HSE06 run on MgZnC (space group P4/mmm), 4 + 4 superlattice finished: strong-absorption edge at α = 10 × 10⁴ cm⁻¹ = 2.781 eV, 589 nm reflectivity = 26.94 %, refractive index n (λ = 589 nm) = 3.144, k at 589 nm = 0.200, refractive index n (λ = 193 nm) = 2.404, k at 193 nm = 2.255
r²SCAN run on ordered ZnS0.5Se0.25Te0.25 (space group I-4) finished: strong-absorption edge at α = 10 × 10⁴ cm⁻¹ = 3.393 eV, 589 nm reflectivity = 22.83 %, refractive index n (λ = 589 nm) = 2.828, k at 589 nm = 0.069, refractive index n (λ = 193 nm) = 2.185, k at 193 nm = 2.226
r²SCAN run on ordered Ag2SiTe0.5S0.5Se2 (space group Pmc21), (2,2) superlattice finished: strong-absorption edge at α = 10 × 10⁴ cm⁻¹ = 2.229 eV, 589 nm reflectivity = 28.97 %, refractive index n (λ = 589 nm) = 3.301, k at 589 nm = 0.297, refractive index n (λ = 193 nm) = 1.971, k at 193 nm = 1.653
PBEsol run on Cd2C3 (space group C2/m) finished: strong-absorption edge at α = 10 × 10⁴ cm⁻¹ = 2.436 eV, 589 nm reflectivity = 27.75 %, refractive index n (λ = 589 nm) = 3.202, k at 589 nm = 0.266, refractive index n (λ = 193 nm) = 2.033, k at 193 nm = 1.211
r²SCAN run on AlGaTe3 (space group Pmm2), (2,2) superlattice finished: strong-absorption edge at α = 10 × 10⁴ cm⁻¹ = 2.805 eV, 589 nm reflectivity = 25.95 %, refractive index n (λ = 589 nm) = 3.075, k at 589 nm = 0.073, refractive index n (λ = 193 nm) = 1.633, k at 193 nm = 2.161
HSE06 run on ordered Mg0.75Zn0.25Se (space group P-43m) finished: strong-absorption edge at α = 10 × 10⁴ cm⁻¹ = 4.287 eV, 589 nm reflectivity = 14.49 %, refractive index n (λ = 589 nm) = 2.229, k at 589 nm = 0.000, refractive index n (λ = 193 nm) = 2.817, k at 193 nm = 1.601
LDA run on magnesium telluride (space group Fm-3m) finished: strong-absorption edge at α = 10 × 10⁴ cm⁻¹ = 2.487 eV, 589 nm reflectivity = 33.20 %, refractive index n (λ = 589 nm) = 3.719, k at 589 nm = 0.003, refractive index n (λ = 193 nm) = 1.187, k at 193 nm = 2.764
r²SCAN run on PbSeS (space group P2/m), (1,1) superlattice finished: strong-absorption edge at α = 10 × 10⁴ cm⁻¹ = 1.167 eV, 589 nm reflectivity = 30.89 %, refractive index n (λ = 589 nm) = 3.333, k at 589 nm = 0.718, refractive index n (λ = 193 nm) = 1.546, k at 193 nm = 1.762
HSE06 run on BaSrCd2Bi2H2 (space group P21/m), 2 + 2 superlattice finished: strong-absorption edge at α = 10 × 10⁴ cm⁻¹ = 1.921 eV, 589 nm reflectivity = 40.71 %, refractive index n (λ = 589 nm) = 4.416, refractive index n (λ = 193 nm) = 0.937, k at 193 nm = 1.802
evGW0@r2SCAN run on LaYAl2O6 (space group P4/mmm), (1,1) superlattice (remark: doubtful: the result may have an error that comes from the set-up or the analysis) finished: strong-absorption edge at α = 10 × 10⁴ cm⁻¹ = 6.570 eV, refractive index n (λ = 193 nm) = 2.617, k at 193 nm = 0.066
r2SCAN+D3(BJ) run on HfZrSSe3 (space group Pm) finished: strong-absorption edge at α = 10 × 10⁴ cm⁻¹ = 1.763 eV, 589 nm reflectivity = 43.11 %, refractive index n (λ = 589 nm) = 4.309, k at 589 nm = 1.453, refractive index n (λ = 193 nm) = 1.993, k at 193 nm = 2.045
r2SCAN+D3(BJ) run on ordered Mg2Zn0.5Hg0.5As2 (space group P3m1), (1,1) superlattice finished: strong-absorption edge at α = 10 × 10⁴ cm⁻¹ = 1.779 eV, 589 nm reflectivity = 41.51 %, refractive index n (λ = 589 nm) = 4.331, k at 589 nm = 1.094, refractive index n (λ = 193 nm) = 1.176, k at 193 nm = 2.583
TASK run on Hg3S2Se (space group Cc) (remark: doubtful: so small a gap may close between the k-points) finished: strong-absorption edge at α = 10 × 10⁴ cm⁻¹ = 1.927 eV, 589 nm reflectivity = 24.88 %, refractive index n (λ = 589 nm) = 2.865, k at 589 nm = 0.565, refractive index n (λ = 193 nm) = 1.741, k at 193 nm = 0.508
PBEsol run on ordered CuAl0.5Ga0.5S2 (space group P2221), (2,2) superlattice finished: strong-absorption edge at α = 10 × 10⁴ cm⁻¹ = 2.256 eV, 589 nm reflectivity = 29.09 %, refractive index n (λ = 589 nm) = 3.327, k at 589 nm = 0.207, refractive index n (λ = 193 nm) = 2.646, k at 193 nm = 1.896
HSE06 run on Sr2MnZnO2S2 (space group P3m1) (remark: doubtful: the result may have an error that comes from the set-up or the analysis) finished: strong-absorption edge at α = 10 × 10⁴ cm⁻¹ = 4.583 eV
LDA run on BaCaMg4Sb4 (space group Cmmm), 1 + 1 superlattice finished: strong-absorption edge at α = 10 × 10⁴ cm⁻¹ = 1.401 eV, 589 nm reflectivity = 48.35 %, refractive index n (λ = 589 nm) = 4.652, k at 589 nm = 2.021, refractive index n (λ = 193 nm) = 0.675, k at 193 nm = 2.109
mTASK run on K6OSeS (space group P3m1), 1 + 1 superlattice finished: strong-absorption edge at α = 10 × 10⁴ cm⁻¹ = 6.934 eV, 589 nm reflectivity = 4.979 %, refractive index n (λ = 589 nm) = 1.575, k at 589 nm = 0.000, refractive index n (λ = 193 nm) = 1.932, k at 193 nm = 0.036
MN12-L run on Ga2SSe2 (space group I41md) finished: strong-absorption edge at α = 10 × 10⁴ cm⁻¹ = 3.566 eV, 589 nm reflectivity = 19.89 %, refractive index n (λ = 589 nm) = 2.609, k at 589 nm = 0.023, refractive index n (λ = 193 nm) = 2.168, k at 193 nm = 2.132
PBEsol run on ordered Sc0.5Al0.25Ga0.25N (space group Pm), (2,2) superlattice finished: strong-absorption edge at α = 10 × 10⁴ cm⁻¹ = 3.679 eV, 589 nm reflectivity = 21.34 %, refractive index n (λ = 589 nm) = 2.717, k at 589 nm = 0.000, refractive index n (λ = 193 nm) = 2.213, k at 193 nm = 1.894
PBEsol run on TlAgS (space group P4/nmm) finished: strong-absorption edge at α = 10 × 10⁴ cm⁻¹ = 0.976 eV, 589 nm reflectivity = 39.49 %, refractive index n (λ = 589 nm) = 3.867, k at 589 nm = 1.370, refractive index n (λ = 193 nm) = 1.480, k at 193 nm = 2.194
B3LYP run on CuBS2 (space group I-42d) finished: strong-absorption edge at α = 10 × 10⁴ cm⁻¹ = 4.466 eV, 589 nm reflectivity = 20.92 %, refractive index n (λ = 589 nm) = 2.686, k at 589 nm = 0.000, refractive index n (λ = 193 nm) = 2.742, k at 193 nm = 1.926
MVS run on ordered Sn0.5Ge0.5Se2 (space group P2221), (4,4) superlattice finished: strong-absorption edge at α = 10 × 10⁴ cm⁻¹ = 2.911 eV, 589 nm reflectivity = 20.88 %, refractive index n (λ = 589 nm) = 2.683, k at 589 nm = 0.000, refractive index n (λ = 193 nm) = 1.942, k at 193 nm = 1.626
PBEsol run on tetragonal scheelite bismuth vanadate (space group I41/a) finished: strong-absorption edge at α = 10 × 10⁴ cm⁻¹ = 2.142 eV, 589 nm reflectivity = 30.93 %, refractive index n (λ = 589 nm) = 3.467, refractive index n (λ = 193 nm) = 2.211, k at 193 nm = 1.975 [experiment: BiVO4 (phase not stated): refractive index 2.45 (single crystal, at 670 nm, mean refractive index)]
PBEsol run on LaLuK2F8 (space group P4/mmm), (2,2) superlattice finished: strong-absorption edge at α = 10 × 10⁴ cm⁻¹ = 7.358 eV, 589 nm reflectivity = 5.016 %, refractive index n (λ = 589 nm) = 1.577, k at 589 nm = 0.000, refractive index n (λ = 193 nm) = 1.803, k at 193 nm = 0.005